DFT results

Compound & Space group & Case & Theory & Remark & Result \\
\hline
WSi2 (tungsten disilicide) & I4/mmm & S diffusing interstitially, S adjacent to 2 Si and 3 W at the highest saddle for diffusion parallel to the (001) plane & r2SCAN & rough, from a coarse k-mesh & V_rel 24.7 Å^3 \\
rhombohedral perovskite LAO & - & Cr replacing Al, lowest-energy configuration for each charge state & HSE06 & rough, as the host's stress is far from linear; not checked against measurements & Ω_rel for q = +1 with E_F at the valence-band maximum 1.8 Å^3; ΔV_rel (q = +1, E_F = E_C) 0.3 Å^3 \\
LaSi2 (lanthanum disilicide) & I41/amd & O interstitial adjacent to the Si vacancy & r2SCAN & - & relaxation volume V_rel calculated with a supercell of 216 lattice sites 2.4 Å^3; distance from the point-defect atom to the closest silicon atom 1.70 angstrom; d(O–vac) 2.54 angstrom; Bader net charge of the oxygen atom forming the defect -1.57 e \\
CoSi2 (cobalt disilicide) & Fm-3m & bound B–vacancy pair, with the vacancy on the Si site,, B coordination: 4 Co + 3 Si & r2SCAN & rough, from a coarse k-mesh & V_rel -6.0 Å^3 \\
4H-silicon carbide & P63mc & B replacing C adjacent to Ge replacing Si, lowest-energy configuration for each charge state & HSE06 & not checked against measurements & relaxation volume ΔV_rel of the 0 charge state 7.5 Å^3; slope of the defect formation energy versus biaxial strain in the (001) plane (tensile positive) for charge state 0 -155 meV/%; dE_f/dε for uniaxial stress ∥ [100] (ε > 0 in tension, q = 0, min. over orientations) -106 meV/%; dE_f/dε for uniaxial stress ∥ [100] (ε > 0 in tension, q = 0, max. over orientations) -6 meV/% \\
beta-gallium(III) oxide & - & Hf replacing Ga adjacent to Mg replacing Ga, lowest-energy configuration for each charge state & DD-r2SCAN & not checked against measurements & Ω_rel for q = +1 with E_F at the valence-band maximum 12.0 Å^3; ΔV_rel (q = +1, E_F = E_C) 19.2 Å^3 \\
titanium aluminum carbide (Ti2AlC) & P63/mmc & bound P–vacancy pair, with the vacancy on the C site,, P coordinated by 6 Ti & r2SCAN & rough, from a coarse k-mesh & V_rel 8.6 Å^3 \\
cubic scandia & - & N replacing O adjacent to the Sc vacancy, lowest-energy configuration for each charge state & r2SCAN & not checked against measurements & Ω_rel for q = +1 with E_F at the valence-band maximum 0.7 Å^3; ΔV_rel (q = +1, E_F = E_C) 2.0 Å^3 \\
alpha-aluminum oxide & R-3c & La replacing Al adjacent to Zr replacing Al, lowest-energy configuration for each charge state & r2SCAN & not checked against measurements & relaxation volume ΔV_rel of the 0 charge state 31.1 Å^3 \\
CuAl2 (copper dialuminide) & I4/mcm & Ar on Al's site near Al on Cu's site & r2SCAN & - & relaxation volume V_rel calculated with a supercell of 192 lattice sites 25.7 Å^3; distance from the point-defect atom to the closest aluminum atom 2.81 angstrom \\
wurtzite GaN & P63mc & Sc on Ga's site next to interstitial N, in its lowest form at each charge & DD-r2SCAN & not checked against measurements & Ω_rel for q = +1 with E_F at the valence-band maximum 17.2 Å^3; ΔV_rel (q = +1, E_F = E_C) 23.2 Å^3; strain derivative of the defect formation energy, dE_f/dε, for biaxial tension in the (001) plane, q = +1, E_F at the VBM -501 meV/%; strain sensitivity of the defect formation energy under [100] uniaxial tensile stress, signed minimum over orientations (q = +1, Fermi level at VBM) -199 meV/%; strain coefficient of the formation energy (tension positive) for uniaxial loading along [100] with free lateral relaxation, most positive over orientations, charge +1, Fermi level at E_V -107 meV/% \\
CuAu-I ordered InGaAs2 & P-4m2 & Pd on Ga's site, an ordered alloy, in its lowest form at each charge & HSE06 & the spin is unsure; not checked against measurements & relaxation volume ΔV_rel of the 0 charge state -3.1 Å^3; slope of the defect formation energy versus biaxial strain in the (001) plane (tensile positive) for charge state 0 -80 meV/%; minimum strain derivative of the defect formation energy over orientations, uniaxial tension along [100] of the tetragonal cell, charge state 0 -75 meV/%; upper limit over orientations of the formation energy vs. tensile strain slope, [100] uniaxial stress in the tetragonal setting, charge 0 -4 meV/% \\
ordered Hf0.5Zr0.5O2 & Pc & Y replacing Hf adjacent to Y replacing Zr, ordered alloy, ground-state structure in each charge state & r2SCAN & the pair may not be bound; not checked against measurements & Ω_rel for q = -2 with E_F at the valence-band maximum 14.7 Å^3; ΔV_rel (q = -2, E_F = E_C) 10.6 Å^3; strain derivative of the defect formation energy, dE_f/dε, for biaxial tension in the (001) plane, q = -2, E_F at the VBM -243 meV/%; formation energy change per unit tensile strain under [100] uniaxial stress, q = -2, E_F at the valence band maximum -22 meV/% \\
zircon-type hafnium silicate & - & Y replacing Hf adjacent to a H interstitial, lowest-energy configuration for each charge state & r2SCAN & the pair may not be bound; not checked against measurements & Ω_rel for q = -2 with E_F at the valence-band maximum 12.3 Å^3; ΔV_rel (q = -2, E_F = E_C) 4.4 Å^3; strain derivative of the defect formation energy, dE_f/dε, for biaxial tension in the (001) plane, q = -2, E_F at the VBM -167 meV/%; strain sensitivity of the defect formation energy under [100] uniaxial tensile stress, signed minimum over orientations (q = -2, Fermi level at VBM) -107 meV/%; strain coefficient of the formation energy (tension positive) for uniaxial loading along [100] with free lateral relaxation, most positive over orientations, charge -2, Fermi level at E_V -52 meV/% \\
monoclinic HfO2 & P21/c & La on Hf's site next to Sn on Hf's site, in its lowest form at each charge & DD-r2SCAN & not checked against measurements & relaxation volume ΔV_rel of the 0 charge state 15.1 Å^3 \\
alpha-quartz SiO2 & P3221 & C on O's site next to Ga on Si's site, in its lowest form at each charge & HSE06 & not checked against measurements & relaxation volume ΔV_rel of the 0 charge state -7.2 Å^3 \\